Relaxed structures from a DFT study of an N vacancy near the interface of Al2O3 on Al0.25Ga0.75N(0001)

They can include metastable forms and reference structures, such as a clean host or a free molecule. Learned potentials proposed many of the starting structures, and made any amorphous part.

A periodic cell (Al71Ga56H4N74O79, charge +3), relaxed in r2SCAN:
284
Lattice="11.4785 0 0 -0.4415 11.47 0 -0.3357 -0.4538 23.5157" pbc="T T T"
N 3.465 0.896 0.005
N 0.791 10.119 0.046
N 8.72 2.399 0.137
N 5.545 3.183 0.06
N 2.534 3.998 0.097
N 10.934 4.793 0.077
N 0.333 1.703 0.184
N 4.67 6.303 0.208
N 6.914 8.631 0.191
N 3.936 9.341 0.243
N 6.527 0.202 0.297
N 1.692 7.089 0.253
N 10.036 7.878 0.319
N 9.113 10.914 0.311
Al 5.114 1.437 0.737
Ga 2.162 2.183 0.722
Ga 10.476 3.007 0.771
Ga 7.238 3.358 0.82
Ga 4.294 4.469 0.797
Ga 1.263 5.243 0.79
Al 3.407 7.612 0.838
Ga 2.549 10.642 0.757
Ga 10.95 11.359 0.805
Al 8.292 0.678 0.879
Ga 0.378 8.422 0.856
Ga 8.666 9.12 0.931
Al 5.626 9.909 0.856
Ga 9.985 6.13 0.971
Ga 6.208 7.08 0.955
N 8.229 0.698 2.747
N 5.159 1.405 2.668
N 2.141 2.179 2.69
N 10.505 2.982 2.704
N 7.39 3.742 2.677
N 4.297 4.504 2.734
N 1.22 5.314 2.737
N 3.379 7.57 2.72
N 5.651 9.908 2.735
N 2.54 10.678 2.712
N 10.937 11.382 2.741
N 9.615 6.032 2.791
N 6.501 6.819 2.77
N 0.378 8.32 2.784
N 8.714 9.106 2.827
Al 3.425 0.939 3.35
Al 6.491 0.199 3.359
Ga 0.364 1.698 3.37
Ga 8.75 2.466 3.391
Ga 5.593 3.199 3.36
Ga 2.526 3.976 3.363
Ga 10.967 4.725 3.434
Ga 7.823 5.517 3.37
Ga 4.693 6.283 3.408
Al 1.664 7.056 3.388
Ga 10.068 7.862 3.443
Ga 3.852 9.38 3.363
Ga 0.802 10.135 3.413
Ga 9.162 10.914 3.418
Ga 6.949 8.637 3.46
N 6.516 0.186 5.242
N 3.398 0.905 5.252
N 0.305 1.73 5.311
N 8.777 2.486 5.316
N 5.64 3.223 5.283
N 2.534 3.985 5.296
N 7.805 5.554 5.293
N 4.785 6.324 5.324
N 1.655 7.042 5.271
N 3.833 9.395 5.297
N 0.818 10.134 5.343
N 9.165 10.849 5.35
N 10.923 4.712 5.355
N 10.028 7.85 5.355
N 6.983 8.574 5.373
Ga 5.168 1.431 5.922
Ga 7.41 3.741 5.939
Ga 4.307 4.51 5.917
Ga 9.601 6.034 5.948
Al 6.523 6.815 5.93
Ga 3.415 7.596 5.941
Ga 5.618 9.882 5.944
Al 2.544 10.641 5.94
Ga 11.385 -0.074 5.983
Ga 8.275 0.684 5.952
Ga 2.092 2.196 5.963
Al 10.502 2.96 5.973
Ga 1.223 5.266 5.98
Ga 0.35 8.338 5.966
Al 8.73 9.102 5.966
N 4.269 4.499 7.837
N 6.534 6.811 7.801
N 8.752 9.106 7.842
N 2.565 10.61 7.828
N -0.06 -0.047 7.925
N 8.285 0.711 7.891
N 5.161 1.449 7.856
N 2.057 2.232 7.924
N 10.498 2.909 7.865
N 7.44 3.706 7.871
N 1.252 5.231 7.933
N 9.616 6.017 7.87
N 3.43 7.628 7.875
N 0.348 8.321 7.896
N 5.582 9.88 7.873
Ga 4.758 6.305 8.429
Ga 6.503 0.197 8.52
Ga 3.394 0.924 8.521
Al 8.75 2.453 8.478
Ga 5.628 3.239 8.453
Al 2.572 3.971 8.493
Ga 10.907 4.724 8.523
Ga 7.839 5.529 8.486
Ga 1.678 7.058 8.529
Ga 10.058 7.8 8.526
Ga 6.961 8.621 8.461
Al 3.853 9.383 8.489
Ga 9.195 10.892 8.524
Al 0.331 1.691 8.557
Ga 0.808 10.101 8.556
N 4.768 6.281 10.339
N 8.783 2.47 10.352
N 5.609 3.27 10.378
N 2.657 3.978 10.393
N 7.816 5.538 10.421
N 6.94 8.694 10.385
N 3.856 9.415 10.378
N 6.468 0.204 10.473
N 3.371 0.889 10.48
N 0.306 1.681 10.494
N 10.883 4.7 10.484
N 1.695 7.031 10.49
N 10.064 7.765 10.461
N 0.85 10.05 10.511
N 9.214 10.889 10.461
Ga 7.411 3.718 10.92
Ga 1.243 5.2 10.899
Ga 5.128 1.51 11.026
Al 10.466 2.93 11.049
Al 4.387 4.562 10.988
Ga 6.504 6.861 10.967
Ga 3.496 7.598 10.987
Ga 8.748 9.111 11.01
Al 5.6 9.904 10.997
Ga 8.283 0.691 11.079
Ga 2.087 2.226 11.064
Al 2.555 10.601 11.119
Ga -0.059 -0.18 11.2
Ga 9.546 6.013 11.172
Ga 0.343 8.261 11.153
H 8.32 0.716 12.613
O 7.351 3.361 12.745
O 4.759 4.761 12.743
O 1.194 4.984 12.728
O 6.597 7.324 12.734
O 5.347 9.888 12.735
O 4.746 2.004 12.842
O 3.868 7.462 12.789
O 9.065 8.964 12.83
O 10.428 2.969 12.872
O 2.598 10.791 12.914
O 1.87 2.402 12.984
O 9.016 6.111 12.999
O -0.243 10.728 13.003
O 0.243 7.879 13.05
Al 5.699 3.375 13.597
Al 8.157 7.642 13.55
Al 8.78 2.827 13.727
Al 0.537 3.551 13.663
Al 5.32 8.273 13.694
Al 3.992 6.013 13.807
Al 0.861 6.378 13.774
Al 4.179 10.716 13.824
Al 10.576 9.188 13.943
Al 3.324 2.139 13.962
Al 1.151 11.152 14.19
O 8.705 1.278 14.645
O -0.335 5.364 14.603
O 2.411 6.165 14.679
O 5.55 0.378 14.818
O 4.114 3.534 14.8
Al 9.36 5.698 14.762
O 6.966 8.55 14.759
O 5.101 6.756 14.933
O 4.238 9.288 14.863
O 3.099 0.69 15.01
O 9.037 3.949 15.023
O 9.616 7.6 14.977
O 0.45 0.796 15.078
O 6.679 2.889 15.061
O 0.774 9.649 15.131
O 9.487 10.181 15.134
Al 10.178 0.433 15.268
Al 7.046 1.079 15.428
O 0.867 3.349 15.41
O 7.551 5.855 15.52
Al 7.998 9.546 15.835
Al 6.516 7.224 15.998
Al 7.507 4.126 16.106
Al 4.513 0.741 16.337
Al -0.084 4.733 16.315
Al 2.359 6.346 16.441
O 7.265 11.007 16.417
Al 0.554 1.923 16.549
Al 4.299 3.852 16.517
Al 4.04 9.019 16.546
O 10.327 1.251 16.812
O 9.78 5.699 16.784
O 2.526 8.091 16.78
Al 1.012 9.122 16.774
Al 9.657 7.489 16.857
O 6.137 1.338 17.04
O 0.762 6.102 16.953
O 8.003 8.18 16.99
O 3.805 2.267 17.116
O 5.894 4.42 17.097
O 5.325 7.946 17.233
O 3.274 5.102 17.321
O 10.832 8.761 17.304
O 3.952 10.649 17.305
O -0.218 3.412 17.56
O 8.484 3.695 17.62
Al 7.144 0.28 17.928
Al 9.591 2.371 17.937
O 1.512 1.358 18.039
Al 9.123 5.251 18.433
O 1.58 9.814 18.382
O 8.461 1.105 18.663
Al 3.192 2.206 18.756
Al 5.831 4.548 18.846
O 9.717 7.082 18.864
Al 5.079 7.581 18.941
Al 10.286 9.219 18.951
Al 1.517 -0.087 19.114
O 5.904 10.675 19.094
Al 2.927 5.216 19.24
O 8.692 10.012 19.245
Al 4.083 10.566 19.2
O -0.636 10.933 19.183
Al 0.265 3.339 19.328
O 2.101 3.586 19.264
O 4.671 5.912 19.326
O 3.757 8.719 19.315
O 7.466 5.172 19.357
O 1.69 6.55 19.403
O 3.402 0.533 19.482
O 10.511 2.075 19.505
O 4.811 3.24 19.52
O 10.598 4.815 19.541
Al 1.948 8.359 19.522
Al 9.829 0.389 19.555
Al -0.182 6.575 19.669
Al 7.111 9.57 19.709
O 6.521 7.958 19.832
O 0.109 8.431 19.948
O 1.576 -0.338 21.024
Al 7.58 5.06 21.092
O 6.682 1.972 21.223
O 0.523 3.515 21.234
O 3.088 5.019 21.187
O 3.989 10.54 21.203
O 9.269 0.528 21.298
Al 5.214 2.865 21.33
O 3.434 2.21 21.438
O 2.033 8.583 21.353
Al 3.186 0.382 21.523
O 8.828 3.838 21.505
O 10.806 6.295 21.455
O 7.236 9.627 21.499
Al 10.562 4.484 21.625
O 5.904 4.698 21.579
O 4.824 7.553 21.629
O 10 9.164 21.633
Al 0.463 9.516 21.603
Al 8.301 2.03 21.736
Al 2.237 3.544 21.711
O 7.967 6.7 21.729
Al 6.605 7.964 21.745
Al 4.499 5.809 21.836
Al 3.659 8.928 21.876
Al 9.608 7.439 21.998
Al 8.739 10.38 22.001
H -0.005 1.228 22.678
H 1.322 6.666 22.747
H 6.205 -0.263 22.785

A periodic cell (Al71Ga56H4N74O79, charge +3), relaxed in r2SCAN:
284
Lattice="11.4785 0 0 -0.4415 11.47 0 -0.3357 -0.4538 23.5157" pbc="T T T"
N 5.63 3.21 0.005
N 8.722 2.409 0.149
N 2.55 4.003 0.051
N 4.78 6.303 0.14
N 0.848 10.093 0.067
N 0.375 1.676 0.16
N 4.005 9.336 0.232
N 6.565 0.169 0.328
N 1.778 7.083 0.271
N 6.972 8.58 0.344
O 7.865 5.522 0.38
N 10.066 7.84 0.371
N 9.128 10.903 0.356
Al 5.198 1.479 0.731
Ga 2.201 2.188 0.709
Ga 10.518 2.999 0.705
Ga 4.34 4.486 0.738
Ga 7.344 3.709 0.751
Ga 1.252 5.256 0.761
Al 3.53 7.574 0.83
Ga 2.61 10.633 0.766
Ga 10.995 11.337 0.817
Al 8.305 0.685 0.949
Ga 9.65 6.014 0.852
Ga 6.503 6.774 0.9
Ga 0.418 8.362 0.885
Al 5.675 9.855 0.931
Ga 8.731 9.093 1.009
N 5.189 1.405 2.662
N 2.168 2.172 2.671
N 10.528 2.977 2.652
N 7.412 3.721 2.701
N 4.328 4.498 2.692
N 1.241 5.298 2.703
N 3.423 7.558 2.714
N 2.577 10.672 2.713
N 10.966 11.374 2.747
N 8.258 0.682 2.791
N 9.645 6.009 2.773
N 6.528 6.799 2.803
N 0.418 8.312 2.804
N 5.674 9.903 2.787
N 8.752 9.089 2.887
Al 3.458 0.938 3.338
Ga 0.382 1.704 3.348
Ga 5.639 3.2 3.338
Ga 2.561 3.975 3.33
Al 6.509 0.196 3.378
Ga 8.76 2.479 3.375
Ga 10.974 4.734 3.394
Ga 7.857 5.499 3.385
Ga 4.748 6.278 3.39
Al 1.704 7.04 3.368
Ga 10.105 7.801 3.429
Ga 3.877 9.361 3.374
Ga 0.833 10.124 3.412
Ga 9.194 10.898 3.442
Ga 6.963 8.59 3.461
N 3.413 0.899 5.247
N 6.527 0.185 5.261
N 0.321 1.724 5.298
N 8.798 2.478 5.314
N 5.649 3.217 5.28
N 2.551 3.977 5.275
N 10.943 4.697 5.335
N 7.826 5.541 5.32
N 4.797 6.309 5.325
N 1.677 7.026 5.26
N 3.845 9.384 5.31
N 0.837 10.127 5.346
N 10.052 7.831 5.356
N 6.997 8.564 5.387
N 9.186 10.843 5.371
Ga 8.293 0.683 5.946
Ga 5.177 1.433 5.918
Ga 2.105 2.193 5.945
Ga 7.423 3.729 5.927
Ga 4.32 4.501 5.905
Ga 9.622 6.017 5.937
Al 6.537 6.801 5.922
Ga 3.431 7.578 5.932
Ga 0.368 8.323 5.948
Ga 5.636 9.872 5.938
Al 2.56 10.636 5.936
Ga -0.073 -0.078 5.977
Al 10.517 2.953 5.959
Ga 1.236 5.251 5.956
Al 8.748 9.085 5.952
N 4.267 4.488 7.838
N 6.535 6.8 7.8
N 8.761 9.096 7.837
N 2.572 10.609 7.831
N -0.05 -0.052 7.929
N 8.288 0.706 7.895
N 5.159 1.444 7.862
N 2.058 2.227 7.92
N 10.502 2.897 7.862
N 7.441 3.69 7.87
N 1.256 5.22 7.924
N 9.626 6.004 7.87
N 3.432 7.621 7.877
N 0.359 8.312 7.89
N 5.587 9.874 7.878
Ga 5.63 3.232 8.445
Ga 4.758 6.293 8.412
Ga 6.967 8.611 8.436
Ga 6.504 0.193 8.509
Ga 3.393 0.923 8.519
Al 8.753 2.446 8.473
Al 2.57 3.964 8.488
Ga 10.915 4.709 8.508
Ga 7.842 5.514 8.459
Ga 1.68 7.043 8.514
Ga 10.066 7.79 8.502
Al 3.855 9.377 8.479
Ga 0.816 10.092 8.54
Ga 9.199 10.885 8.503
Al 0.334 1.688 8.552
N 4.759 6.271 10.329
N 8.774 2.465 10.358
N 5.599 3.266 10.382
N 2.64 3.974 10.403
N 7.807 5.525 10.401
N 10.062 7.758 10.449
N 6.941 8.684 10.368
N 3.851 9.412 10.378
N 9.21 10.884 10.449
N 6.458 0.202 10.473
N 3.356 0.892 10.494
N 0.298 1.68 10.508
N 10.875 4.684 10.479
N 1.685 7.016 10.49
N 0.852 10.041 10.508
Ga 7.401 3.711 10.916
Ga 1.225 5.19 10.907
Ga 6.498 6.85 10.928
Ga 5.116 1.511 11.025
Al 4.372 4.556 10.974
Ga 3.487 7.589 10.962
Ga 8.745 9.105 10.977
Al 5.603 9.896 10.966
Ga 8.277 0.684 11.065
Ga 2.071 2.231 11.085
Al 10.45 2.924 11.06
Ga 9.539 5.999 11.118
Ga 0.338 8.251 11.134
Al 2.551 10.601 11.113
Ga -0.064 -0.187 11.167
H 8.318 0.707 12.602
O 4.702 4.744 12.742
O 1.11 4.976 12.745
O 6.58 7.299 12.708
O 5.376 9.863 12.713
O 7.322 3.378 12.759
O 3.847 7.455 12.772
O 9.048 8.963 12.814
O 4.707 2.021 12.852
O 10.381 2.966 12.902
O 2.604 10.808 12.933
O 1.829 2.435 13.035
O 8.981 6.092 12.953
O -0.246 10.7 12.977
O 0.209 7.873 13.053
Al 8.135 7.637 13.502
Al 5.66 3.392 13.601
Al 0.471 3.558 13.712
Al 5.305 8.235 13.656
Al 8.731 2.829 13.752
Al 3.943 6 13.783
Al 0.796 6.369 13.786
Al 4.209 10.68 13.776
Al 10.563 9.196 13.894
Al 3.3 2.166 13.987
Al 1.144 11.129 14.163
O 8.637 1.263 14.643
O -0.402 5.332 14.631
Al 9.283 5.645 14.669
O 2.369 6.163 14.65
O 6.955 8.506 14.746
O 5.456 0.395 14.802
O 4.233 9.266 14.819
O 4.1 3.539 14.862
O 5.079 6.714 14.895
O 9.586 7.536 14.933
O 0.389 0.753 14.999
O 2.976 0.768 15.083
O 6.636 2.9 15.067
O 9.005 3.931 15.082
O 0.738 9.649 15.138
O 9.449 10.152 15.137
Al 10.113 0.415 15.223
Al 6.968 1.085 15.403
O 0.735 3.332 15.524
O 7.542 5.823 15.528
Al 7.941 9.531 15.825
Al 6.471 7.172 15.957
Al 7.418 4.108 16.173
Al 4.428 0.773 16.337
Al 0.574 1.797 16.443
Al -0.162 4.761 16.377
Al 2.337 6.359 16.406
O 7.182 10.985 16.376
Al 4.012 9.037 16.499
Al 4.309 3.865 16.602
O 10.335 1.297 16.74
Al 9.633 7.499 16.73
O 2.512 8.102 16.755
Al 0.983 9.099 16.774
O 0.721 6.159 16.869
O 6.084 1.345 17.014
O 9.743 5.753 16.997
O 8.013 8.173 16.994
O 3.745 2.271 17.187
O 5.888 4.431 17.239
O 5.303 7.961 17.15
O 3.24 5.144 17.304
O 10.816 8.682 17.343
O 3.931 10.657 17.262
O 8.378 3.48 17.622
O 10.997 3.645 17.8
Al 7.077 0.269 17.882
Al 9.557 2.239 17.957
O 1.211 1.483 18.141
O 1.579 9.864 18.338
Al 9.256 4.807 18.411
O 8.46 0.963 18.627
Al 5.047 7.602 18.843
Al 3.524 2.296 18.943
Al 10.27 9.21 18.998
Al 1.496 -0.058 19.118
Al 5.928 4.606 19.12
O 7.625 5.39 19.12
O 5.835 10.717 19.084
Al 0.482 2.944 19.212
O 2.242 3.564 19.212
Al 2.898 5.268 19.212
O 9.638 7.414 19.222
Al 4.017 10.585 19.156
O -0.658 10.921 19.151
O 4.647 5.968 19.282
O 1.638 6.585 19.348
O 3.765 8.74 19.252
O 8.657 9.99 19.348
O 3.343 0.548 19.386
O 4.987 3.129 19.498
O 6.633 8.009 19.536
Al 1.966 8.395 19.512
Al 9.799 0.308 19.595
O 10.437 2.019 19.556
Al 8.029 6.944 19.732
Al -0.184 6.687 19.773
Al 7.033 9.702 19.789
O 10.32 4.995 19.86
O 0.185 8.52 19.958
O 1.59 -0.302 21.015
O 0.629 3.483 21.086
O 3.06 5.107 21.143
O 3.982 10.567 21.146
O 6.684 1.854 21.156
O 5.821 4.675 21.226
O 9.26 0.392 21.326
O 3.485 2.221 21.343
O 2.112 8.604 21.335
Al 5.33 2.925 21.402
O 8.118 7.116 21.499
O 4.971 7.616 21.548
O 7.14 9.669 21.55
Al 3.206 0.402 21.56
Al 10.878 4.651 21.588
O -0.393 6.464 21.575
Al 0.539 9.537 21.64
Al 2.32 3.575 21.678
O 10.094 9.217 21.667
Al 4.58 5.807 21.755
Al 8.136 1.597 21.901
Al 3.732 8.95 21.882
Al 6.655 8.022 22.047
Al 9.762 7.509 22.09
Al 8.75 10.277 22.07
H 0.053 1.183 22.654
H 6.22 -0.347 22.82
H 1.405 6.692 22.769
N 3.189 0.454 23.513
N 10.559 4.338 23.451

A periodic cell (Al71Ga56H4N74O79, charge +2, net moment 1 μB), relaxed in r2SCAN:
284
Lattice="11.4785 0 0 -0.4415 11.47 0 -0.3357 -0.4538 23.5157" pbc="T T T"
N 3.481 0.894 0.014
N 5.589 3.175 0.012
N 2.523 4.007 0.12
N 10.938 4.813 0.124
N 0.792 10.1 0.063
N 0.345 1.692 0.193
N 8.718 2.403 0.167
N 4.707 6.301 0.219
N 6.931 8.562 0.166
N 6.533 0.161 0.308
O 7.842 5.5 0.277
N 1.725 7.087 0.266
N 10.002 7.838 0.291
N 3.939 9.338 0.253
N 9.101 10.923 0.324
Al 5.157 1.448 0.737
Ga 2.173 2.184 0.736
Ga 10.494 3.016 0.783
Ga 7.326 3.662 0.755
Ga 4.308 4.465 0.777
Ga 1.226 5.263 0.824
Ga 6.481 6.792 0.839
Ga 0.353 8.363 0.849
Ga 2.554 10.633 0.775
Ga 10.95 11.347 0.816
Al 8.278 0.706 0.904
Ga 9.629 6.023 0.864
Al 3.467 7.588 0.86
Ga 8.666 9.102 0.913
Al 5.647 9.839 0.87
N 5.166 1.394 2.666
N 2.146 2.171 2.699
N 10.509 2.975 2.714
N 7.39 3.724 2.699
N 4.313 4.488 2.721
N 3.386 7.562 2.736
N 5.658 9.888 2.742
N 2.544 10.67 2.723
N 10.938 11.375 2.748
N 8.232 0.684 2.765
N 1.233 5.307 2.762
N 9.607 6.019 2.78
N 6.514 6.802 2.753
N 0.378 8.307 2.779
N 8.716 9.091 2.813
Al 3.434 0.933 3.347
Ga 5.622 3.189 3.346
Al 6.495 0.182 3.354
Ga 0.362 1.697 3.371
Ga 8.734 2.469 3.381
Ga 2.541 3.975 3.357
Ga 10.951 4.747 3.408
Ga 7.826 5.504 3.381
Ga 4.733 6.283 3.374
Al 1.671 7.05 3.387
Ga 10.063 7.817 3.41
Ga 6.947 8.588 3.433
Ga 3.86 9.366 3.363
Ga 0.799 10.118 3.404
Ga 9.159 10.893 3.411
N 6.516 0.176 5.244
N 3.402 0.896 5.254
N 0.309 1.721 5.316
N 8.78 2.475 5.32
N 5.641 3.212 5.285
N 2.54 3.977 5.298
N 10.924 4.706 5.349
N 7.807 5.543 5.316
N 4.789 6.314 5.314
N 1.658 7.038 5.275
N 10.03 7.84 5.343
N 3.837 9.387 5.301
N 0.821 10.125 5.341
N 9.167 10.837 5.349
N 6.986 8.562 5.364
Ga 8.28 0.677 5.94
Ga 5.171 1.425 5.916
Ga 7.412 3.731 5.933
Ga 4.315 4.505 5.905
Ga 9.603 6.026 5.938
Al 6.525 6.805 5.923
Ga 3.422 7.582 5.928
Al 8.731 9.087 5.95
Ga 5.627 9.868 5.931
Al 2.547 10.632 5.933
Ga 11.386 -0.084 5.972
Ga 2.096 2.191 5.955
Al 10.503 2.957 5.962
Ga 1.222 5.257 5.964
Ga 0.346 8.328 5.953
N 4.271 4.494 7.836
N 6.533 6.806 7.802
N 8.753 9.098 7.836
N 2.566 10.604 7.827
N -0.058 -0.053 7.922
N 8.286 0.704 7.889
N 5.162 1.443 7.857
N 2.059 2.226 7.924
N 10.499 2.903 7.863
N 7.441 3.698 7.875
N 1.253 5.225 7.93
N 9.618 6.012 7.87
N 3.431 7.622 7.872
N 0.348 8.315 7.893
N 5.584 9.873 7.87
Ga 5.629 3.234 8.445
Ga 4.758 6.299 8.421
Ga 6.504 0.19 8.51
Ga 3.396 0.918 8.513
Al 0.332 1.686 8.546
Al 8.751 2.446 8.47
Al 2.574 3.968 8.484
Ga 10.909 4.719 8.513
Ga 7.84 5.523 8.476
Ga 1.679 7.052 8.516
Ga 10.058 7.793 8.516
Ga 6.962 8.615 8.451
Al 3.855 9.377 8.48
Ga 0.809 10.095 8.545
Ga 9.195 10.884 8.511
N 4.767 6.279 10.336
N 8.782 2.464 10.351
N 5.608 3.268 10.378
N 2.657 3.977 10.391
N 7.815 5.535 10.419
N 6.94 8.691 10.382
N 3.856 9.412 10.375
N 6.467 0.2 10.469
N 3.371 0.886 10.479
N 0.306 1.679 10.49
N 10.881 4.696 10.481
N 1.695 7.027 10.488
N 10.064 7.76 10.459
N 0.852 10.046 10.507
N 9.215 10.884 10.454
Ga 7.411 3.713 10.913
Ga 1.24 5.197 10.892
Ga 5.129 1.507 11.02
Al 10.465 2.928 11.041
Al 4.386 4.561 10.982
Ga 6.503 6.858 10.961
Ga 3.496 7.595 10.98
Ga 8.748 9.107 11
Al 5.6 9.901 10.991
Ga 8.282 0.684 11.07
Ga 2.087 2.223 11.053
Ga 0.342 8.258 11.144
Al 2.555 10.598 11.115
Ga -0.058 -0.183 11.187
Ga 9.545 6.008 11.167
H 8.317 0.705 12.607
O 7.35 3.363 12.746
O 4.757 4.766 12.741
O 1.181 4.983 12.726
O 6.593 7.321 12.733
O 5.346 9.887 12.732
O 4.747 2.01 12.841
O 3.868 7.467 12.787
O 9.062 8.964 12.826
O 10.426 2.97 12.869
O 2.599 10.791 12.914
O 1.871 2.401 12.979
O 9.012 6.11 13.002
O 0.237 7.881 13.049
O -0.243 10.73 12.996
Al 8.154 7.642 13.545
Al 5.698 3.383 13.594
Al 8.781 2.838 13.726
Al 0.538 3.544 13.656
Al 5.319 8.275 13.691
Al 3.988 6.018 13.805
Al 0.849 6.377 13.771
Al 4.18 10.715 13.822
Al 10.575 9.194 13.932
Al 3.326 2.146 13.959
Al 1.149 11.159 14.184
O 8.699 1.287 14.638
O -0.348 5.376 14.609
O 2.404 6.171 14.67
O 5.546 0.386 14.813
O 4.112 3.545 14.798
Al 9.35 5.704 14.771
O 6.962 8.55 14.755
O 5.092 6.762 14.94
O 4.246 9.293 14.869
O 3.094 0.7 15.009
O 9.029 3.953 15.03
O 9.596 7.604 14.983
O 0.442 0.806 15.064
O 6.668 2.902 15.07
O 0.772 9.658 15.128
O 9.487 10.187 15.123
Al 10.173 0.439 15.257
Al 7.042 1.088 15.421
O 0.864 3.356 15.402
O 7.538 5.858 15.53
Al 8.003 9.542 15.823
Al 6.508 7.231 16.003
Al 7.503 4.132 16.124
Al 4.51 0.75 16.335
Al -0.096 4.74 16.318
Al 2.353 6.352 16.432
O 7.268 11.006 16.4
Al 0.552 1.928 16.542
Al 4.302 3.864 16.516
Al 4.042 9.023 16.555
O 10.319 1.249 16.804
O 9.764 5.699 16.8
O 2.525 8.097 16.769
Al 1.01 9.124 16.769
O 0.755 6.112 16.944
Al 9.643 7.486 16.871
O 6.143 1.335 17.037
O 7.991 8.19 16.992
O 3.817 2.277 17.113
O 5.893 4.43 17.126
O 3.266 5.107 17.303
O 5.333 7.957 17.254
O 10.829 8.759 17.297
O 3.952 10.659 17.3
O -0.225 3.404 17.545
O 8.48 3.703 17.636
Al 7.156 0.273 17.911
Al 9.6 2.38 17.931
O 1.525 1.352 18.007
O 1.578 9.82 18.375
Al 9.113 5.253 18.48
O 8.459 1.109 18.66
Al 3.195 2.224 18.753
Al 5.787 4.565 18.877
O 9.686 7.098 18.862
Al 10.294 9.23 18.944
Al 5.08 7.595 18.97
Al 1.523 -0.072 19.103
O 5.908 10.677 19.086
O 2.089 3.6 19.224
Al 2.902 5.23 19.238
O 8.696 10.019 19.222
Al 4.075 10.579 19.195
O -0.629 10.941 19.159
Al 0.255 3.371 19.33
O 4.641 5.931 19.298
O 3.756 8.741 19.297
O 1.684 6.573 19.39
Al 9.84 0.391 19.534
O 3.4 0.547 19.476
O 10.53 2.07 19.488
O 4.787 3.219 19.538
O 10.631 4.85 19.488
O 7.462 5.061 19.485
Al 1.941 8.376 19.523
Al -0.194 6.585 19.655
Al 7.125 9.57 19.695
O 6.554 7.942 19.868
O 0.1 8.432 19.94
O 1.568 -0.309 21.02
Al 7.422 4.288 21.065
O 6.89 2.514 21.171
O 0.536 3.552 21.224
O 3.051 5.046 21.182
O 3.989 10.568 21.203
O 9.272 0.515 21.28
O 2.027 8.624 21.342
O 3.4 2.224 21.446
Al 5.131 2.934 21.426
O 10.777 6.322 21.44
O 9.037 3.723 21.484
O 5.768 4.73 21.523
O 7.189 9.72 21.481
Al 3.168 0.395 21.55
O 4.789 7.599 21.596
O 10.04 9.257 21.624
Al 0.471 9.557 21.629
Al 10.619 4.52 21.728
Al 8.462 2.01 21.823
Al 2.22 3.575 21.755
Al 6.559 8.06 21.77
Al 4.447 5.858 21.869
Al 3.639 8.963 21.905
Al 9.64 7.536 21.985
Al 8.726 10.391 22.027
H 0.019 1.218 22.687
H 6.214 -0.349 22.8
H 1.365 6.655 22.761
